Computed values

MnNa4N3 (C2/c) by r²SCAN shifted to the HSE06 gap => refractive index at 589 nm for light polarized along c 1.83, refractive index at 589 nm for light polarized along b 2.22, index of refraction for 589 nm light polarized perpendicular to the bc-plane 2.26
Bi2ZrCs2 (Ibam) by r²SCAN+rVV10 shifted to the HSE06 gap => refractive index n along [100] at λ = 589 nm 2.69, refractive index at 589 nm for light polarized along b 2.63, refractive index at 589 nm for light polarized along c 3.61
AgLaCa2Te4 (P2/m) by r²SCAN+rVV10 shifted to the HSE06 gap => index of refraction at 589 nm for light polarized 50° from the c-axis 3.10, refractive index at 589 nm for light polarized along b 3.10, index of refraction at 589 nm along a principal axis tilted 30° from a 3.15
C16H20CoO10 (P-1) by r²SCAN+rVV10 shifted to the HSE06 gap => index of refraction at 589 nm along a principal axis tilted 48° from a 1.50, refractive index at 589 nm in a direction 34° from the b axis 1.78, index of refraction at 589 nm for light polarized 39° from the c-axis 1.91
AcNaOBr2 (P4/nmm) by r²SCAN+rVV10 shifted to the HSE06 gap => ordinary refractive index at 589 nm 1.90, refractive index at 589 nm for light polarized along c 1.87
BaSi4O9 (P321) by r²SCAN shifted to the HSE06 gap => ordinary refractive index at 589 nm 1.68, refractive index at 589 nm for light polarized along c 1.66
AcNaOSe (P4/nmm) by r²SCAN shifted to the HSE06 gap => ordinary refractive index at 589 nm 2.27, refractive index at 589 nm for light polarized along c 2.20
rhombohedral dichromium trisulfide by r²SCAN shifted to the HSE06 gap => ordinary refractive index at 589 nm 3.82, refractive index at 589 nm for light polarized along c 3.76